Crystal	Space group	Case	Theory	Remark	Magnetic moment per atom [μB per atom]	lab value
V$_{9}$CoC$_{6}$	No. 87	-	PBE	-	0.00	-
CuFeSe$_{2}$	No. 111	+3% biaxial strain in the (001) plane	PBE	-	0.00	-
titanium bismuth iron oxide TiBiFe₂O₆	#146	under biaxial strain of -3% in the (112̄0) plane	SCAN	-	0.02	-
CsMoF$_{3}$	No. 221	-	PBE	-	0.80	-
Hf$_{3}$VS$_{8}$	No. 10	-	LDA (VWN)	-	0.08	-
InFe3O6	R3	-	r2SCAN	-	0.50	-
Rb$_{3}$FeV$_{2}$O$_{8}$	No. 164	-	r2SCAN	-	0.36	-
V2S3Se	-	sheet	PBEsol	-	0.26	-
Mg$_{2}$TiMnO$_{6}$	No. 123	-	PBE+U	not the ground state	0.31	-
MnAu	No. 221	-	LDA+SOC	-	0.00	-
NiTiSb	F-43m	on the lattice of NiMnSb	AM05	-	0.00	-
Cs$_{3}$CuMnO$_{4}$	No. 63	-	r2SCAN	-	0.45	-
Mn$_{2}$NCl	No. 156	on the lattice of Co2NCl	MS2	-	0.97	-
Eu$_{2}$PdIn$_{8}$	No. 123	-	PBE+U	-	0.00	-
rhombohedral BiFeO$_{3}$	No. 161	-2.25% biaxial strain in the (0001) plane	PBE	-	0.00	BiFeO3 (perovskite): saturation moment per atom = 0.01 μB (in a saturating field, 5 K, weak ferromagnetism of canted antiferromagnet, epitaxial film, SQUID magnetometry)
BaCuVF7	C2	-	r2SCAN	-	0.00	-